{"compound": "cubic PdAl", "space_group": "P2₁3", "system": "oxygen–vacancy defect pair (Oᵢ–V_Al)", "method": "GGA-PBEsol", "remark": "not checked against measurements; a lower pair with a displaced host atom isn't counted; only metastable, as the same atoms are lower as a pair", "relative formation energy of O (most stable site = 0) under extreme Pd-rich conditions, at which a native defect forms at no energy cost [eV]": 0.70, "relative formation energy of O (most stable site = 0) under extreme Al-rich conditions, at which a native defect forms at no energy cost [eV]": 3.19, "E_f − E_f,min for O sites at mid-range chemical potentials [eV]": 1.59}
{"compound": "amorphous gallium-zinc oxide (2:1 Ga:Zn)", "system": "Ga atom (bonded to 4 O; 3.32 Å from the defect) at an O vacancy holding two H (charge 0; as two H on metals; the missing O was bonded to 2 Ga and 1 Zn; nearest metals Ga at 2.0 Å, Zn at 2.0 Å, Ga at 2.3 Å, Ga at 3.2 Å and Ga at 3.2 Å)", "method": "LAK on r2SCAN geometries", "remark": "such values missed their lab check; a learned potential made the glass", "⁷¹Ga quadrupolar coupling constant C_Q [MHz]": -16.1}
{"compound": "non-crystalline InGaZnO₄ with 6.9 surface OH per nm²", "system": "reaction O-H* + O-SiMe2(NMe2)* → (O)2SiMe2* + HNMe2 (later ligand exchange; following O-H* + SiMe2(NMe2)2 → O-SiMe2(NMe2)* + HNMe2; the grafted Si is bonded to one O of the surface), 1.16 nm² simulation cell", "method": "r2SCAN+rVV10", "remark": "this method missed its lab check on barriers; a higher saddle may lie on the way; may be largely strain; one patch of a glass that a learned potential made; other bonds change too; the path ends above the lowest product, and the step's own rise may be far lower; the saddle covers only part of the step", "maximum uphill energy along the full pathway through desorption, from any state to any later one [eV]": 1.19}
{"compound": "single interstitial Ta atom in a-Si₃N₄", "system": "q = +4 e, Fermi level in mid-gap, arithmetic mean over the global-minimum sites of the cells", "method": "PBEsol on r2SCAN geometries", "remark": "not checked against measurements; a learned potential made the glass; the guest binds to a flaw of the glass in some cells; this method may prefer other sites", "incorporation energy with respect to bulk Ta [eV]": 4.62, "incorporation energy relative to an isolated Ta atom [eV]": -4.31}
{"compound": "amorphous phase of In-Ga-Zn-O with 3:2:1 cation stoichiometry", "system": "In atom (bonded to 5 O and 1 H; to 6 O without the defect; 1.86 Å from the defect) at interstitial H (charge -1; as H on metal; nearest metals Zn at 1.6 Å, In at 1.9 Å, In at 2.8 Å, Ga at 3.1 Å and In at 3.4 Å)", "method": "r²SCAN", "remark": "such values missed their lab check, which had only other elements; a learned potential made the glass; usually not the lowest form at this charge; includes a lasting rearrangement of the glass", "C_Q (e²qQ/h) of ¹¹⁵In [MHz]": 240, "quadrupolar asymmetry parameter η_Q": 0.56}
{"compound": "tetragonal IrO₂ (iridium oxide)", "space_group": "P4₂/mnm", "system": "vacancy-mediated indium diffusion, replacing iridium, with an iridium-site vacancy as its partner", "method": "PBEsol on r2SCAN geometries", "remark": "not checked against measurements; activation energies built on it missed their lab check", "migration energy along [11̄0] [eV]": 4.61, "in-plane (001) migration barrier, upper bound [eV]": 4.69, "upper bound on the barrier to 3D long-range migration, E_m [eV]": 4.82, "peak energy of the highest impurity–vacancy exchange step, measured from the most strongly bound impurity–vacancy pair [eV]": 2.50}
{"compound": "aqueous cleavage of the Si-O bond of Si(OH)3-OPO(OH)2 (a cluster model of phosphosilicate glass) by HF2⁻ with NH4⁺", "system": "1 M pre-complexed etchant, +3 explicit H2O, associative route", "method": "ωB97M-V/SMD//B3LYP-D4", "remark": "this method missed its lab check", "free energy of activation ΔG_act (25 °C, max. rise from reactants or any prior minimum) [kJ mol⁻¹]": 33.4, "log10 of the per-bond transition state theory rate in s⁻¹ at 25 °C with 1 M preformed etchant complex": 6.9}
{"compound": "rearranged amorphous Si₃N₄ with NH₂ and NH, then modified by adding 3.4 HF per nm²", "system": "recoil ejection of SiF(NH2) from the surface, T = 0 K, supercell area 1.16 nm², outward normal recoil of the whole SiF(NH₂) species, with its Si atom 2.02 Å deeper than the topmost atom and 2 Si–N bonds to the surface", "method": "r2SCAN molecular dynamics", "remark": "not checked against measurements; a learned potential made the glass; the threshold for a recoil of one of its atoms alone could be quite different", "minimum recoil kinetic energy needed to escape the surface [eV]": 14.2, "recoil-threshold to frozen-atom-removal energy ratio": 1.66}
{"compound": "clean NiSi(010) (Pnma setting, b the shortest axis)", "system": "O atom (bonded to C and Si; one of 2 alike) of intact adsorbed Si(OEt)4, at a coverage of 0.44/nm²", "method": "r2SCAN on r2SCAN+rVV10 geometries", "remark": "the thin slab distorts; the surface is metastable, as it has a lower form", "Q_Bader of O (ground state) [e]": -1.40, "O Bader charge (core-hole state, incl. hole charge) [e]": -0.81, "Bader electrons gained by the adsorbate upon core-hole creation (overestimates the charge transfer)": 0.39, "initial-state O 1s CLS range over like atoms (max − min) [eV]": 0.25}
{"compound": "V_O filled by two H in amorphous Ga-Zn-O, Ga:Zn = 1:1", "method": "HISS", "remark": "a learned potential made the glass; not checked against measurements", "standard deviation across sites of the minimum single-step activation energy for 2 M–H → M–H + OH (M = metal, q = 0) [eV]": 0.17}
{"compound": "amorphous Ga-Zn oxide (Ga:Zn = 1:2)", "system": "O atom (bonded to 2 Ga and 2 Zn; 3.27 Å from the defect) at an O vacancy (charge 0; the missing O was bonded to 2 Ga and 1 Zn; nearest metals Zn at 1.5 Å, Ga at 1.9 Å, Ga at 2.4 Å, Zn at 3.2 Å and Zn at 3.4 Å)", "method": "r²SCAN", "remark": "not checked against measurements; a learned potential made the glass; with the core hole its sign may differ", "initial-state O 1s binding energy relative to the average for oxygen in the defect-free film [eV]": -0.32, "O 1s binding energy shift in the initial-state approximation, relative to the same atom without the defect [eV]": -0.23}
{"compound": "monoclinic zirconia", "system": "gallium-on-zirconium substitution, charge 0, spin 1/2, about C1 symmetry, nucleus: O with 3 Zr at 2.03 to 2.18 Å, 2.93 Å from the atom with the most spin", "method": "HSE", "remark": "a lower, rearranged state exists", "¹⁷O HFC principal value A_ii (lowest in magnitude) [MHz]": 0.17, "¹⁷O principal hyperfine coupling constant (middle by magnitude) [MHz]": 0.47, "¹⁷O A-tensor eigenvalue of largest magnitude [MHz]": -12.8, "core correction A_1c to the ¹⁷O Fermi-contact hyperfine coupling [MHz]": 3.58}
{"compound": "cubic Ni₃Si (trinickel silicide)", "space_group": "Pm3̄m", "system": "tungsten impurity atoms dissolved, chemical potentials bounded by the elemental phases or spontaneous vacancy formation, competing compounds not considered", "method": "PBEsol on r2SCAN geometries", "remark": "the same calculation in r2SCAN missed its lab check; this route is in doubt", "equilibrium activation energy for diffusion by the Ni vacancy mechanism, relative to its most stable site (Ni-rich limit) [eV]": 4.65, "equilibrium activation energy Q for diffusion via Ni vacancies in the Si-rich limit, measured from its lowest-energy site [eV]": 1.75}
{"compound": "gaseous Hf(OMe)4(PMe3)", "system": "name: tetramethoxo(trimethylphosphine)hafnium", "method": "ωB97M-V without VV10//ωB97X-D3(BJ)", "total dipole moment [D]": 2.51}
{"compound": "reaction Al(N(CH3)2)2(CH3O)* → Al(N(CH3)2)(CH3O)* + N(CH3)2* on Al-terminated D023-ZrAl3(110)", "method": "harmonic transition-state theory on rev-vdW-DF2", "remark": "this method missed its lab check on barriers", "base-10 logarithm of the forward reaction rate constant in s⁻¹ at 200 °C": 6.2, "base-10 logarithm of the forward reaction rate constant in s⁻¹ at 300 °C": 7.7, "base-10 logarithm of the forward reaction rate constant in s⁻¹ at 400 °C": 8.7, "log10 of the backward rate constant in site⁻¹ s⁻¹ at 300 °C and unit coverages": 6.4, "log10 of the reaction probability per gas-surface collision at 300 °C": 0.0}
{"compound": "vapor-phase conversion of Hf(CH₃)₃Cl and Al(CH₃)₃ into Hf(CH₃)₄ and Al(CH₃)₂Cl by exchange of ligands", "method": "collision-limit rate theory on r2SCAN-D4//ωB97X-D3(BJ)", "remark": "not checked against measurements; no saddle was found, and the real rate may be far lower", "upper bound on log10 k_HPL at 100 °C (k in cm³/molecule/s)": -15.6, "upper bound on log10 k_HPL at 200 °C (k in cm³/molecule/s)": -14.2, "upper bound on log10 k_HPL at 300 °C (k in cm³/molecule/s)": -13.3, "upper bound on log10 k_HPL at 400 °C (k in cm³/molecule/s)": -12.7}